DFT results

compound  symmetry  case  method  remark  result
Ru7Rh2  P-31m  -  MS0  -  atomic volume 13.5 Å3/atom
Mg$_2$IrSi$_2$  P4/mbm  -  r2SCAN  -  unit-cell parameter a 6.216 Å; c-axis length 4.162 Å; density ρ 6.132 g/cc; mean nearest-neighbour (NN) spacing 2.488 Å
VCr  Pm$\bar{3}$m  -  PBEsol  -  speed of sound (longitudinal, polycrystalline) 6.704 km s⁻¹; S-wave velocity of the polycrystalline material 2.917 km s⁻¹; Debye temperature Θ$_D$ from the average sound velocity 429.6 K
Au$_3$SbSe$_4$  P$\bar{4}$3m  -  HSE06  -  density of states within about 0.2 eV of the Fermi energy 0.638 states/eV per atom
K$_2$CdThTe$_3$S  Pm  -  HSE06  -  calculated band-gap energy 2.06 eV
ordered Zr$_{0.5}$Ti$_{0.5}$Zn$_2$  F$\bar{4}$3m  +1.5% biaxial strain parallel to (001)  PBEsol  -  lowest optical phonon frequency at Γ (imaginary shown as negative) 97.20 cm^-1
Ga$_2$Si$_2$O$_7$  C2/m  -  HSE06  -  average Ga-site bond length (6 nearest neighbors) 2.018 Å
CaZrO3  R-3  -  r2SCAN  -  electron effective mass m* 1.95 m0
Ti$_3$BC$_3$  P4/mmm  cell parameters taken from Sc$_3$BC$_3$  r2SCAN  -  e-ph resistivity at 300 K (I ∥ ab) 49.13 μΩ-cm; phonon-limited electrical resistivity ρ$_c$ at 300 K 149.5 μΩ-cm; total EPC strength λ 0.585; electronic mean free path at T = 300 K 4.858 nm
Mo$_2$C  P$\bar{3}$m1  -  LDA  -  density of states within about 0.2 eV of the Fermi energy 0.487 states/eV per atom; average band velocity magnitude at E$_F$ 6.236 10⁵ m/s
Hf$_3$SSe$_5$  P31m  -  evGW0@PBEsol  -  calculated band-gap energy 1.44 eV
N$_2$S$_3$O  Cc  under an applied pressure of 8 GPa  r2SCAN+D3(BJ)  without LO-TO splitting  ω$_{max}$(Γ) 1081 cm^-1
Ti$_3$Pt$_2$CoAl$_3$  P$\bar{6}$2m  -  MACE-MPA-0 (machine-learned potential)  -  Hill-averaged shear modulus G$_H$ 54.79 GPa; E$_{VRH}$ 147.2 GPa; elastic stiffness constant C$_{11}$ 264.2 GPa; elastic stiffness constant C$_{12}$ 139.5 GPa; elastic stiffness constant C$_{13}$ 138.2 GPa; elastic stiffness constant C$_{33}$ 147.4 GPa
CsLiCdSe$_2$  I$\bar{4}$m2  -  PBEsol+D3(BJ)  -  directionally averaged hole effective mass (harmonic mean) 0.430 m0
Na$_2$TiCrTe$_4$  P2/m  -  PBEsol  -  magnetic moment 0.50 μB per atom
POF  P2$_1$  -  rVV10  without LO-TO splitting  ω$_{max}$(Γ) 862 cm^-1
Lu$_{10}$CuAu  I4/mmm  uniaxial strain ∥ [001]: +2.4%  r2SCAN  -  atomic volume 26.8 Å3/atom
ZnO  P63mc  -  r2SCAN  doubtful: two programs disagree under PBEsol  lowest optical phonon frequency at Γ (imaginary shown as negative) 65.91 cm^-1
ordered Mg$_{0.25}$Zn$_{0.5}$Cd$_{0.25}$S$_{0.5}$Se$_{0.5}$  Pm  -  r2SCAN  -  mean high-frequency relative permittivity 5.381; polarization-averaged long-wavelength refractive index 2.320
Zr$_2$Ti$_3$VO$_2$  Imm2  uniaxial strain ∥ [010]: -2.4%  r2SCAN  -  density of states within about 0.2 eV of the Fermi energy 0.587 states/eV per atom; strain-induced change in total energy 6.600 meV atom⁻¹; uniaxial tensile stress (negative in compression) -5.990 GPa
ilmenite CdSnO3  R-3  -1.2% biaxial strain in the (10-10) plane  r2SCAN  without LO-TO splitting  ω$_{max}$(Γ) 632 cm^-1
ordered NaSi$_{0.5}$Ge$_{0.5}$H$_3$  Pm  -  r2SCAN  -  electron effective mass m* 0.47 m0
Na$_2$LaTlI$_6$  R3  -  vdW-DF  -  atomic volume 46.5 Å3/atom
BaSrCdSb2  Cmc21  -  rev-vdW-DF2  -  directionally averaged hole effective mass (harmonic mean) 0.197 m0